DFT results

Within r²SCAN ΔSCF, a metal with a share of the trapped electrons at an O vacancy (charge 0) in a-InGaZnO₄ model prepared by cooling at 3 K/ps (remark: not checked against measurements; a learned potential made the glass) is found to have a mean shift in Ga 2p core-electron binding energy (ΔCEBE) across 19 sites where the atom is gallium, measured from that element's average in the defect-free film of -0.40 eV, a min. ΔBE(Ga 2p) (19 Ga sites, vs. mean Ga BE of the defect-free film) of -0.91 eV, a Ga 2p chemical shift with respect to the average Ga 2p binding energy in the defect-free film, highest of 19 sites where that atom is gallium of 0.09 eV and a dispersion (1 s.d.) of gallium 2p core-level shifts among the 19 such sites occupied by gallium of 0.27 eV. Slip by 1/2[1-10] on (111) in Si (Fd-3m) (in the shuffle set, under 2% compressive biaxial strain in the plane) was studied in LDA on r²SCAN geometries (remark: not checked against measurements), where its unstable stacking fault energy γ_usf with relaxation only normal to the slip plane equals 1395 mJ/m². Within r²SCAN+rVV10, P21/c ZrO₂ with 6.25% of the cations replaced by La and 6.25% by Nb (epitaxial constraint: polar phase (001), biaxial strain -2%, orientation of lowest energy for this phase, 1 SQS, Zr₂₈La₂Nb₂O₆₄) is found to have a Born effective charge Z* of La (average) of 4.36 e, a Born effective charge Z* of Zr (average) of 5.33 e, a Born effective charge Z* of Nb (average) of 6.30 e and a Born effective charge Z* of O (average) of -2.67 e. Within r2SCAN, a (Ga2Al)≡N• dangling bond near the Si₃N₄/polar Al₀.₂₅Ga₀.₇₅N interfaces (1.0 Å into the Al0.25Ga0.75N from interface 2, the N face, (000-1), of Al0.25Ga0.75N against Si3N4, total charge 0, reaction: N• + H2 → N-H + H) (remark: one path at one site in one model; the bonds that change differ from those named; the released atom ends up bonded, not free; an end point may not be fully relaxed; more than one step, with one saddle converged; not checked against measurements) is found to have an apparent activation energy relative to the separated neutral dangling bond and gas-phase H₂ of 0.82 eV. Within TASK on r²SCAN+rVV10 geometries, 2H-WS₂ (space group P63/mmc) with Nb replacing 4.17% of the W atoms (7.7×10²⁰ cm⁻³) (neutral dopants periodically arranged in the layered bulk, cell fixed to the undoped r2SCAN+rVV10 one, spin-orbit interaction omitted) (remark: the same calculation in HSE06 missed its lab check) is found to have a calculated ΔEg on doping (host-like band edges) of -0.060 eV. Within PBE0-D3(BJ)//ωB97X-D3(BJ), the gas-phase dissociative ionization e⁻ + Si(vinyl)F2 → Si(vinyl)F + F⁺ + 2 e⁻ (remark: not checked against measurements) is found to have a thermochemical threshold at 0 K of 22.48 eV. Within r2SCAN, an interstitial Rh atom in amorphous hydrogenated silicon nitride, a-SiN:H, containing 20 at.% H (total charge +2, EF halfway between the band edges, sample mean over cells with the metal at each cell's lowest-energy site) (remark: not checked against measurements; the glass is a bond-switching model; the glass settled further in some cells; the guest binds to a flaw of the glass in some cells) is found to have a solution energy referenced to bulk Rh of 3.90 eV and an E_sol (ref. free Rh atom) of -1.51 eV. a two-atom system of uncharged S and Xe in free space (lowest-energy state found, with respect to the isolated atoms) was studied in scalar-relativistic MP2 (remark: not checked against measurements), where its interaction energy at a separation of 1.5 Å equals 23.02 eV, its interaction energy at a separation of 1.6 Å equals 14.88 eV, its interaction energy at a separation of 1.8 Å equals 5.950 eV, its interaction energy at a separation of 2 Å equals 2.282 eV, its interaction energy at a separation of 2.2 Å equals 0.982 eV and its interaction energy at a separation of 2.4 Å equals 0.709 eV.